First-principles data

DFT-r2SCAN gives an O atom (bonded to 2 Ga and 1 Zn; 3.25 Å from the defect) at an O vacancy (charge 0; the missing O was bonded to 2 In and 1 Zn; nearest metals In at 1.8 Å, In at 1.8 Å, Zn at 2.9 Å, Zn at 3.4 Å and Ga at 3.6 Å) in InGaZnO4 (amorphous) (remark: such values missed their lab check; a learned potential made the glass) a ¹⁷O quadrupole coupling C_Q (eQV_zz/h) of 6.12 MHz and an asymmetry ηQ of the quadrupole coupling tensor of 0.44.